LaRh2SbAs (P4/nmm) / hybrid DFT (HSE06) (remark: doubtful: it includes the strain energy of another functional's geometry) / enthalpy of formation -1.20 eV/atom